Within r²SCAN+U+rVV10, CrHBr4 [C2/c] is found to have a principal component of the electric field gradient at the chromium site of -0.53 ×10²¹ V/m², a Cr-site field-gradient asymmetry parameter of 0.13, an absolute value of the nuclear quadrupole coupling constant of chromium of 1.91 MHz, a highest NQR transition frequency for Cr of 0.959 MHz, a principal component of the electric field gradient at the hydrogen site of 0.47 ×10²¹ V/m² and a H-site field-gradient asymmetry parameter of 0.06. C12H12Cl2N2Pt [C2/c] was studied in HSE06 hybrid DFT, where its calculated smallest valence-to-conduction band separation at the same k-point equals 3.28 eV, its calculated band gap with SOC equals 3.10 eV and its calculated direct band gap with SOC equals 3.10 eV. YZr₂Si₂ [P4/mbm] was studied in r2SCAN meta-GGA, where its abs. cross section per particle volume (small sphere in water, 400–700 nm) equals 14 μm²/μm³ and its abs. cross section per particle volume (small sphere in water, 700–1350 nm) equals 6.1 μm²/μm³. Ag₂Cr₂VS₆ [C2/m] was studied in r2SCAN meta-GGA, where its volume equals 20 Å³/atom.